C40 CrSi2 in P6222, Sn substituting for Cr, 1 in 9 by hybrid DFT (HSE06) => substitution energy 7.4 eV